tetragonal ordered SrHf0.5Zr0.5O3 (I4/m), under biaxial strain of -1% in the (110) plane by GGA-PBE -> cell volume per atom 13.9 Å³ per atom